DFT results

MoSi2-type Cr2Al, indium-for-aluminum substitution (In_Al), 1/9 substitution / HSE03 (remark: doubtful: the average over energy may be far from the value at the Fermi level itself, and can even change the other way) / density of states within about 0.4 eV of the Fermi energy 0.514 states/eV per atom
UPS (P4/nmm, No. 129) / DFT (LDA) / density of states within about 0.4 eV of the Fermi energy 1.725 states/eV per atom / near-E_F spin polarization 47.98 % / largest local spin magnetic moment μ_spin 1.686 μ_B [experiment: ordered moment 1.6 μB (ZrSiS type, for U)]
Nb3Te4 (P63/m, No. 176), indium-for-niobium substitution (In_Nb), 1/18 substitution / DFT (LDA) / density of states within about 0.4 eV of the Fermi energy 0.479 states/eV per atom
Ba2Au4AgSi3 (C222, No. 21) / optPBE-vdW / density of states within about 0.4 eV of the Fermi energy 0.406 states/eV per atom
CdI2-type HfTe2, yttrium-for-hafnium substitution (Y_Hf), 1/9 substitution / r²SCAN+rVV10 (remark: doubtful) / density of states within about 0.4 eV of the Fermi energy 0.183 states/eV per atom
LaZnGa3 (P-1, No. 2) / hybrid DFT (HSE06) / density of states within about 0.4 eV of the Fermi energy 0.258 states/eV per atom
NiAs-type ScTe (P63/mmc, No. 194), boron-for-tellurium substitution (B_Te), with 12.5% boron / DFT (LDA) / density of states within about 0.4 eV of the Fermi energy 0.622 states/eV per atom
Ba3Mg4Zn4 (I-42m), K substituting for Ba, 1 in 9 / r²SCAN+SOC / density of states within about 0.4 eV of the Fermi energy 0.756 states/eV per atom
Ti6Cu5Al (P4mm, No. 99), neutral vacant copper site (Va_Cu) (site 1 of 5), 48-atom supercell / DFT (r2SCAN) / density of states within about 0.4 eV of the Fermi energy 0.549 states/eV per atom
Au4In7Bi (P-43m, No. 215), zinc-for-indium substitution (Zn_In) (site 1 of 3), 1/14 substitution / DFT (PBEsol) / density of states within about 0.4 eV of the Fermi energy 0.339 states/eV per atom
MgNiAu6 (P4/mmm, No. 123), calcium-for-magnesium substitution (Ca_Mg), 1/4 substitution / hybrid DFT (HSE06) / density of states within about 0.4 eV of the Fermi energy 0.299 states/eV per atom
hexagonal Ni3N / v2-sregTM / density of states within about 0.4 eV of the Fermi energy 0.699 states/eV per atom
Nb4InC2O (P-6m2, No. 187), neutral vacant indium site (Va_In), 32-atom supercell / WC / density of states within about 0.4 eV of the Fermi energy 0.419 states/eV per atom
Zr3C2Sn MAX phase / optB88-vdW / density of states within about 0.4 eV of the Fermi energy 0.275 states/eV per atom
Co2AgCu (I4/mmm, No. 139), neutral vacant cobalt site (Va_Co), 36-atom supercell / DFT (r2SCAN) / density of states within about 0.4 eV of the Fermi energy 0.619 states/eV per atom / near-E_F spin polarization -56.05 % / net μ_spin per cell 31.4 μ_B / largest local spin magnetic moment μ_spin 2.026 μ_B
ScSb (P63/mmc, No. 194), neutral interstitial argon (Ar_i), 32-atom supercell / OFR2 / density of states within about 0.4 eV of the Fermi energy 0.221 states/eV per atom